DFT results

formula & system & theory & remark & result \\
\hline
Si(111), with one H on each top Si atom & etch step (*Si)Si(OH)3 → *Si(OH) + Si(OH)2(g) (Si(OH)2 leaving), 1.15 nm² cell & r2SCAN+rVV10 & - & product Si-O bond length (new bond) 1.66 Å \\
polar orthorhombic (Pca21) ZrO2 with Al on 6.25% of the cation sites and F on 3.12% of the anion sites & stress-free, one quasi-random Zr30Al2O62F2 cell, uniform polarization reversal with oxygen crossing the cation planes, through Pbcm & DFT-LDA & the same calculation in r2SCAN+rVV10 missed its lab check; real films switch at far lower fields & intrinsic switching field from the maximum slope of the energy path, forward 14.5 MV/cm; homogeneous-switching coercive field from the path's steepest slope, backward 11.5 MV/cm \\
interstitial oxygen in amorphous gallium zinc oxide (Ga:Zn = 1:2) & charge 0, as a peroxide ion, with O bonded to Ga at 1.90 Å, Zn at 2.08 Å, and O bonded to Zn at 1.92 Å, Zn at 1.98 Å & DFT (r2SCAN) & a learned potential made the glass & length of the O-O bond 1.502 Å; largest harmonic vibrational wavenumber with only the defect atoms free to move 841 cm-1; ⟨q_Bader⟩ of those O atoms -0.70 e \\
amorphous multicomponent oxide with In, Ga and Zn cations in a mole ratio of 4:1:1 & O atom (bonded to 3 In and 1 Zn; 3.45 Å from the defect) at interstitial H (charge +1; as a hydroxyl; nearest metals Zn at 2.2 Å, Zn at 2.3 Å, In at 2.7 Å, In at 2.7 Å and In at 2.8 Å) & DFT (r2SCAN) & not checked against measurements; a learned potential made the glass; includes a lasting rearrangement of the glass; without the cell's charged background, about 0.2 eV higher per unit of positive charge; with the core hole its sign may differ & initial-state O 1s core-level binding energy shift relative to the O average in the defect-free film 0.23 eV; O 1s binding energy shift without final-state effects, relative to the same atom in the absence of the defect -0.06 eV \\